First-principles data

compound & space group & case & theory & remark & result \\
\hline
LaLuAl2O6 & R32 & - & SevenNet-l3i5 (machine-learned potential) & - & wavenumber of the lowest-lying optical phonon at the Brillouin zone centre (negative if imaginary) -120.9 cm^-1 \\
MgZnMo$_{2}$O$_{8}$ & P2, No. 3 & - & DFT (r2SCAN) & doubtful & hole effective mass (harmonic mean over directions) 2.377 mₑ \\
Ga$_{6}$IrTeSe & P$\bar{6}$, No. 174 & - & MACE-MPA-0 (machine-learned potential) & - & energy relative to the P$\bar{6}$2c ordering 0.146 meV atom⁻¹ \\
Hg$_{4}$MgSe$_{2}$Te$_{3}$ & R3m, No. 160 & - & GAM & - & volume 35.7 Å³ per atom \\
Ta5Mn & Cmmm & - & optB88-vdW & - & electronic DOS in a window of about ±0.2 eV centered on the Fermi energy 1.007 states/eV per atom \\
vacancy-ordered double perovskite Rb2SeBr6 & Fm-3m & -1.2% uniaxial strain along [111] & DFT (PBEsol) & - & computed band gap 1.55 eV \\
TiNi$_{6}$Ge$_{6}$ & P6/mmm, No. 191 & - & DFT (r2SCAN) & - & volume 13.0 Å³ per atom \\
C$_{10}$H$_{12}$O$_{8}$ & P$\bar{1}$, No. 2 & under an applied pressure of 3 GPa & rVV10 & without LO-TO splitting & highest-frequency Γ mode without LO–TO splitting 3155 cm^-1 \\
HfV$_{2}$WO$_{10}$ & P4, No. 75 & under an applied pressure of 2.5 GPa & DFT (r2SCAN) & - & computed min. direct gap 1.431 eV \\
C$_{6}$H$_{28}$N$_{6}$S$_{6}$Ge$_{2}$ & P$\bar{1}$, No. 2 & fixed C$_{6}$H$_{28}$N$_{6}$S$_{6}$Sn$_{2}$ cell & DFT (PBEsol) & - & static ε$_{r}$ 6.1 \\
EuZn & Pnma, No. 62 & - & DFT (r2SCAN) & doubtful: it relaxed to a cell whose proportions differ from the given one's by over 8% & electronic DOS in a window of about ±0.4 eV centered on the Fermi energy 2.005 states/eV per atom; electron spin polarization in an energy window around E$_{F}$ 71.45 %; Hill-averaged shear modulus G$_{H}$ 12.46 GPa; Young's modulus (Voigt–Reuss–Hill average) 33.12 GPa; largest on-site spin moment 7.029 Bohr magnetons; Voigt-Reuss-Hill Poisson ratio ν$_{VRH}$ 0.329 \\
3R-LaCuO$_{2}$ & - & under biaxial strain of +1.6% in the (10$\bar{1}$0) plane & DFT (r2SCAN) & - & electron band mass 0.78 mₑ \\
BaSc$_{2}$B$_{2}$O$_{7}$ & Cmcm, No. 63 & - & DFT (r2SCAN) & - & computed band gap 5.28 eV \\
Sr$_{3}$Ag$_{2}$Zn$_{2}$P$_{4}$ & P$\bar{3}$m1, No. 164 & - & DFT (r2SCAN) & - & formation enthalpy -0.83 eV/atom \\
Ti$_{2}$Ag$_{3}$ & Cmcm, No. 63 & - & DFT (r2SCAN) & - & volume 17.0 Å³ per atom \\
TiTaCo & Fmmm & +1.5% biaxial strain in the (010) plane & DFT (r2SCAN) & - & computed band gap 0.00 eV \\